{"compound": "Fe11Si5", "space_group": "Pm-3m, cubic", "system": "Ge on the Fe site (next to 8 Fe), 1 in every 22 substituted", "method": "DFT-PBEsol", "substitution energy [eV]": 0.1}
{"compound": "Ti7As2S2", "space_group": "Imm2, orthorhombic", "system": "Cl on the S site, 1 in every 6 substituted", "method": "MACE-MPA-0 (machine-learned potential)", "substitution energy [eV]": 2.3}
{"compound": "WMo3Se3Te5", "space_group": "P1, triclinic", "system": "Br on the Te site (site 2 of 5), 1 in every 10 substituted", "method": "r2SCAN+rVV10", "substitution energy [eV]": 0.4}
{"compound": "akimotoite (MgSiO3)", "system": "Mn on the Si site, 1 in every 8 substituted", "method": "r2SCAN+rVV10", "substitution energy [eV]": 2.6}